First-principles data

BaMg2AgZn (I4mm) by HISS => average DOS within approximately ±0.4 eV of the Fermi level 0.564 states/eV per atom
hexagonal ScRuSi, Sn dopant on a Si site (9-fold site), 1 in 9 by PBEsol => average DOS within approximately ±0.4 eV of the Fermi level 0.334 states/eV per atom
In4HgSe3 (Pmn21) by PBEsol => average DOS within approximately ±0.4 eV of the Fermi level 0.094 states/eV per atom, Voigt–Reuss–Hill shear modulus 5.58 GPa, Young's modulus (Voigt–Reuss–Hill average) 15.87 GPa, Poisson's ratio (Voigt–Reuss–Hill average) 0.423, longitudinal sound velocity vl (polycrystalline) 2.693 km s⁻¹, aggregate shear-wave velocity VS 0.984 km s⁻¹
TiAl2 (Cmmm), Pb dopant on an Al site (site 3 of 3), 1 in 24 by PBEsol => average DOS within approximately ±0.4 eV of the Fermi level 0.482 states/eV per atom
Ir5In2Sn5 (I4mm), Pb dopant on an In site, 1 in 6 by r²SCAN (remark: doubtful: the average over energy may be far from the value at the Fermi level itself, and can even change the other way) => average DOS within approximately ±0.4 eV of the Fermi level 0.390 states/eV per atom
TaSn2S4Se2 (P-3m1), Al substituting for Sn, 1 in 8 by MS-B86bl => average DOS within approximately ±0.4 eV of the Fermi level 0.327 states/eV per atom
HfNiCuIn (P-3m1) by PBEsol => average DOS within approximately ±0.4 eV of the Fermi level 0.525 states/eV per atom
HfZr3V4C6N2 (Pm) by PBEsol (remark: doubtful: the cells may differ in a second way, such as a distortion that only some of them made, so their differences needn't come from the stated change) => average DOS within approximately ±0.4 eV of the Fermi level 0.407 states/eV per atom, ΔH_mix relative to Hf2V2C3N (R-3m) and Zr2V2C3N (R-3m) -0.759 meV atom⁻¹
Sr4SbP2 (I-42d), In dopant on a Sb site, 1 in 4 by optB88-vdW => average DOS within approximately ±0.4 eV of the Fermi level 0.384 states/eV per atom
Ba2AuTe2F2 (P-4m2), Sb dopant on a Te site, 1 in 8 by HSE06 => average DOS within approximately ±0.4 eV of the Fermi level 0.329 states/eV per atom
In2SnBi2 (C2/m), Al dopant on a Sn site, 12.5% Al by HSE06 (remark: doubtful) => average DOS within approximately ±0.4 eV of the Fermi level 0.345 states/eV per atom
Ti6PtTe2 (P-62m), neutral Ti-site vacancy (11-fold site), 27-atom cell by r2SCAN+SOC => average DOS within approximately ±0.4 eV of the Fermi level 0.817 states/eV per atom
MoN (P63/mmc), Cl dopant on a N site, 25% Cl by WC => average DOS within approximately ±0.4 eV of the Fermi level 0.535 states/eV per atom
ZrIrRhIn (I-4m2), neutral Rh-on-Zr antisite, 32-atom cell by PBEsol => average DOS within approximately ±0.4 eV of the Fermi level 0.365 states/eV per atom
Au5AgGa (P4/mmm), Li dopant on a Ga site, 1 in 4 by HSE06 => average DOS within approximately ±0.4 eV of the Fermi level 0.253 states/eV per atom
Zr3Ni4Ge2Si2 (Immm) by HSE06 => average DOS within approximately ±0.4 eV of the Fermi level 0.270 states/eV per atom